Relaxed structures from a DFT study of ZnS (P63mc); wurtzite structure, in tension along [10-10]

They can include metastable forms, forms that only their symmetry keeps from distorting, and reference structures, such as a clean host or a free molecule. Many lattices were held, and may come from another functional.

The crystal (ZnS), relaxed in r2SCAN with its tensile strain held at 1% and its other strains free:
{"group": "Cmc2_1", "cell": {"a": 3.793, "b": 6.662, "c": 6.238}, "sites": [["S", "4a", 0, 0.1648, 0.124], ["Zn", "4a", 0, 0.1669, 0.499]]}

The crystal (ZnS), relaxed in r2SCAN with its tensile strain held at 2.5% and its other strains free:
{"group": "Cmc2_1", "cell": {"a": 3.773, "b": 6.761, "c": 6.219}, "sites": [["S", "4a", 0, 0.1624, 0.1233], ["Zn", "4a", 0, 0.1668, 0.4997]]}

The crystal (ZnS), relaxed in r2SCAN with its tensile strain held at 5% and its other strains free:
{"group": "Cmc2_1", "cell": {"a": 3.742, "b": 6.926, "c": 6.186}, "sites": [["S", "4a", 0, 0.3412, 0.6222], ["Zn", "4a", 0, 0.3331, 0.0008]]}

The crystal (ZnS), relaxed in r2SCAN with its tensile strain held at 7.5% and its other strains free:
{"group": "Cmc2_1", "cell": {"a": 3.716, "b": 7.091, "c": 6.152}, "sites": [["S", "4a", 0, 0.1551, 0.1213], ["Zn", "4a", 0, 0.1683, 0.5017]]}

The crystal (ZnS), relaxed in r2SCAN with its tensile strain held at 10% and its other strains free:
{"group": "Cmc2_1", "cell": {"a": 3.694, "b": 7.256, "c": 6.115}, "sites": [["S", "4a", 0, 0.1522, 0.1204], ["Zn", "4a", 0, 0.1698, 0.5026]]}

The crystal (ZnS), relaxed in r2SCAN with its tensile strain held at 12.5% and its other strains free:
{"group": "Cmc2_1", "cell": {"a": 3.677, "b": 7.421, "c": 6.08}, "sites": [["S", "4a", 0, 0.3499, 0.6198], ["Zn", "4a", 0, 0.3281, 0.0032]]}

The crystal (ZnS), relaxed in r2SCAN with its tensile strain held at 15% and its other strains free:
{"group": "Cmc2_1", "cell": {"a": 3.667, "b": 7.586, "c": 6.041}, "sites": [["S", "4a", 0, 0.1481, 0.1193], ["Zn", "4a", 0, 0.1757, 0.5037]]}

The crystal (ZnS), relaxed in r2SCAN with its tensile strain held at 17.5% and its other strains free:
{"group": "Cmc2_1", "cell": {"a": 3.67, "b": 7.75, "c": 6.021}, "sites": [["S", "4a", 0, 0.1463, 0.1208], ["Zn", "4a", 0, 0.1864, 0.5022]]}

The crystal (ZnS), relaxed in r2SCAN with its tensile strain held at 20% and its other strains free:
{"group": "Cmc2_1", "cell": {"a": 3.721, "b": 7.915, "c": 6.088}, "sites": [["S", "4a", 0, 0.1445, 0.1323], ["Zn", "4a", 0, 0.2256, 0.4907]]}

The crystal (ZnS), relaxed in r2SCAN with its tensile strain held at 15.85% and its other strains free:
{"group": "Cmc2_1", "cell": {"a": 3.667, "b": 7.642, "c": 6.032}, "sites": [["S", "4a", 0, 0.1474, 0.1197], ["Zn", "4a", 0, 0.1791, 0.5033]]}

The crystal (ZnS), relaxed in r2SCAN with its tensile strain held at 15.42% and its other strains free:
{"group": "Cmc2_1", "cell": {"a": 3.666, "b": 7.613, "c": 6.039}, "sites": [["S", "4a", 0, 0.148, 0.1196], ["Zn", "4a", 0, 0.1772, 0.5034]]}

The crystal (ZnS), relaxed in PBEsol with its tensile strain held at 1% and its other strains free:
{"group": "Cmc2_1", "cell": {"a": 3.769, "b": 6.62, "c": 6.2}, "sites": [["S", "4a", 0, 0.3352, 0.624], ["Zn", "4a", 0, 0.3332, 0.999]]}

The crystal (ZnS), relaxed in PBEsol with its tensile strain held at 2.5% and its other strains free:
{"group": "Cmc2_1", "cell": {"a": 3.748, "b": 6.718, "c": 6.181}, "sites": [["S", "4a", 0, 0.1622, 0.1233], ["Zn", "4a", 0, 0.1668, 0.4997]]}

The crystal (ZnS), relaxed in PBEsol with its tensile strain held at 5% and its other strains free:
{"group": "Cmc2_1", "cell": {"a": 3.716, "b": 6.882, "c": 6.147}, "sites": [["S", "4a", 0, 0.3417, 0.6221], ["Zn", "4a", 0, 0.3328, 0.0009]]}

The crystal (ZnS), relaxed in PBEsol with its tensile strain held at 7.5% and its other strains free:
{"group": "Cmc2_1", "cell": {"a": 3.689, "b": 7.046, "c": 6.11}, "sites": [["S", "4a", 0, 0.3449, 0.621], ["Zn", "4a", 0, 0.3322, 0.002]]}

The crystal (ZnS), relaxed in PBEsol with its tensile strain held at 10% and its other strains free:
{"group": "Cmc2_1", "cell": {"a": 3.667, "b": 7.21, "c": 6.076}, "sites": [["S", "4a", 0, 0.3477, 0.6201], ["Zn", "4a", 0, 0.3312, 0.0029]]}

The crystal (ZnS), relaxed in PBEsol with its tensile strain held at 12.5% and its other strains free:
{"group": "Cmc2_1", "cell": {"a": 3.647, "b": 7.374, "c": 6.034}, "sites": [["S", "4a", 0, 0.3507, 0.6193], ["Zn", "4a", 0, 0.3289, 0.0037]]}

The crystal (ZnS), relaxed in PBEsol with its tensile strain held at 15% and its other strains free:
{"group": "Cmc2_1", "cell": {"a": 3.635, "b": 7.537, "c": 5.997}, "sites": [["S", "4a", 0, 0.3532, 0.6187], ["Zn", "4a", 0, 0.3251, 0.0043]]}

The crystal (ZnS), relaxed in PBEsol with its tensile strain held at 17.5% and its other strains free:
{"group": "Cmc2_1", "cell": {"a": 3.634, "b": 7.701, "c": 5.964}, "sites": [["S", "4a", 0, 0.3549, 0.6193], ["Zn", "4a", 0, 0.3175, 0.0037]]}

The crystal (ZnS), relaxed in PBEsol with its tensile strain held at 16.25% and its other strains free:
{"group": "Cmc2_1", "cell": {"a": 3.634, "b": 7.619, "c": 5.981}, "sites": [["S", "4a", 0, 0.354, 0.619], ["Zn", "4a", 0, 0.3217, 0.004]]}

The crystal (ZnS), relaxed in PBEsol with its tensile strain held at 20% and its other strains free:
{"group": "Cmc2_1", "cell": {"a": 3.661, "b": 7.865, "c": 5.979}, "sites": [["S", "4a", 0, 0.1423, 0.1246], ["Zn", "4a", 0, 0.2047, 0.4984]]}

The crystal (ZnS), relaxed in PBEsol with its tensile strain held at 18.75% and its other strains free:
{"group": "Cmc2_1", "cell": {"a": 3.641, "b": 7.783, "c": 5.957}, "sites": [["S", "4a", 0, 0.1439, 0.1202], ["Zn", "4a", 0, 0.1888, 0.5028]]}

The crystal (ZnS), relaxed in PBEsol with its tensile strain held at 16.88% and its other strains free:
{"group": "Cmc2_1", "cell": {"a": 3.634, "b": 7.661, "c": 5.974}, "sites": [["S", "4a", 0, 0.3545, 0.6192], ["Zn", "4a", 0, 0.3196, 0.0038]]}

The crystal (ZnS), relaxed in RPBE with its tensile strain held at 1% and its other strains free:
{"group": "Cmc2_1", "cell": {"a": 3.882, "b": 6.815, "c": 6.37}, "sites": [["S", "4a", 0, 0.1648, 0.1237], ["Zn", "4a", 0, 0.1671, 0.4993]]}

The crystal (ZnS), relaxed in RPBE with its tensile strain held at 2.5% and its other strains free:
{"group": "Cmc2_1", "cell": {"a": 3.863, "b": 6.916, "c": 6.354}, "sites": [["S", "4a", 0, 0.1626, 0.1231], ["Zn", "4a", 0, 0.1673, 0.4999]]}

The crystal (ZnS), relaxed in RPBE with its tensile strain held at 5% and its other strains free:
{"group": "Cmc2_1", "cell": {"a": 3.834, "b": 7.085, "c": 6.325}, "sites": [["S", "4a", 0, 0.1591, 0.1223], ["Zn", "4a", 0, 0.1679, 0.5007]]}

The crystal (ZnS), relaxed in RPBE with its tensile strain held at 7.5% and its other strains free:
{"group": "Cmc2_1", "cell": {"a": 3.81, "b": 7.254, "c": 6.291}, "sites": [["S", "4a", 0, 0.156, 0.1217], ["Zn", "4a", 0, 0.1696, 0.5013]]}

The crystal (ZnS), relaxed in RPBE with its tensile strain held at 10% and its other strains free:
{"group": "Cmc2_1", "cell": {"a": 3.792, "b": 7.422, "c": 6.256}, "sites": [["S", "4a", 0, 0.1536, 0.1212], ["Zn", "4a", 0, 0.1723, 0.5018]]}

The crystal (ZnS), relaxed in RPBE with its tensile strain held at 15% and its other strains free:
{"group": "Cmc2_1", "cell": {"a": 3.788, "b": 7.76, "c": 6.228}, "sites": [["S", "4a", 0, 0.1497, 0.1243], ["Zn", "4a", 0, 0.1937, 0.4987]]}

The crystal (ZnS), relaxed in RPBE with its tensile strain held at 13.75% and its other strains free:
{"group": "Cmc2_1", "cell": {"a": 3.78, "b": 7.675, "c": 6.223}, "sites": [["S", "4a", 0, 0.1503, 0.1222], ["Zn", "4a", 0, 0.1837, 0.5008]]}

The crystal (ZnS), relaxed in RPBE with its tensile strain held at 12.5% and its other strains free:
{"group": "Cmc2_1", "cell": {"a": 3.781, "b": 7.591, "c": 6.232}, "sites": [["S", "4a", 0, 0.1512, 0.1216], ["Zn", "4a", 0, 0.1787, 0.5014]]}
